DFT results

Compound & Symmetry & Theory & Remark & Formation energy [eV per atom] \\
\hline
HfW2O8 & C2/m & DFT-LDA & doubtful: it includes the strain energy of another functional's geometry & -2.7 \\
ordered Mg$_{0.75}$Zn$_{0.25}$Ge$_{2}$ & No. 166 & AM05 & - & 0.0 \\
B3P2Bi & P3m1 & GGA-PBEsol & - & 0.2 \\
ordered Cu$_{2}$MgSi$_{0.5}$Ge$_{0.5}$S$_{4}$ & No. 6 & GGA-PBEsol & - & -0.7 \\
ordered Cs$_{0.2}$Rb$_{0.8}$I$_{0.2}$Cl$_{0.8}$ & No. 44 & GGA-PBEsol & - & -1.9 \\
BiLaO$_{4}$ & No. 15 & DFT-LDA & doubtful: it includes the strain energy of another functional's geometry & -2.3 \\
Be$_{2}$HgSSe$_{2}$ & No. 156 & HSE & - & -0.6 \\
ordered CdSn$_{0.5}$Si$_{0.5}$Sb$_{2}$ & No. 82 & SevenNet-l3i5 (machine-learned potential) & - & 0.0 \\
As$_{2}$OS$_{2}$ & No. 1 & SevenNet-0+D3(BJ) (machine-learned potential) & - & -0.5 \\
Al$_{4}$AsB$_{2}$N$_{5}$ & No. 156 & HSE & - & -0.8 \\
Al$_{4}$NbZr & No. 216 & PET-OMat-S (machine-learned potential) & - & -0.4 \\
ordered NaBeAs$_{0.5}$P$_{0.5}$ & No. 74 & r²SCAN-L & - & -0.5 \\